Calculated properties

Crystal & Symmetry & Case & Method & Remark & Result \\
\hline
tetragonal FeCo$_{3}$Al$_{4}$ & No. 123 & Ir incorporated on the Co sublattice (site 2 of 2), on 1 of 12 sublattice sites & MACE-MPA-0 (machine-learned potential) & - & substitution energy -0.62 eV \\
TiNb & I4/mmm & (110) surface, 8.2 Å film & HSE06 & - & computed band gap 0.00 eV \\
trigonal Ga$_{2}$AlN$_{2}$As & No. 156 & - & HSE06 & - & density of states within about 0.4 eV of the Fermi level 0.079 states/eV per atom \\
Ruddlesden-Popper Ba$_{2}$ZrO$_{4}$ & No. 139 & Ta incorporated on the Zr sublattice, on 1 of 5 sublattice sites & r2SCAN+D3(BJ) & doubtful & net spin moment of the cell 0.097 μB; largest spin moment on one atom 0.022 μB \\
LaTeSe2O(1 0 0) surface & P4/nmm & film thickness 8.2 Å & r²SCAN & - & work function 4.58 eV \\
orthorhombic Mg$_{14}$NiSn & No. 38 & neutral native Sn interstitial, 32-atom supercell & rVV10 & - & density of states within about 0.4 eV of the Fermi level 0.409 states/eV per atom \\
RuPdGa2 & Fm-3m & (110) surface, 8.5 Å film & PBEsol & - & density of states within about 0.2 eV of the Fermi level 0.501 states/eV per atom \\
(001) monoclinic NiTi surface & - & slab thickness = 4.6 Å & rMS-RPBEl & doubtful: it includes the strain energy of another functional's geometry & surface energy 1.83 J/m2 \\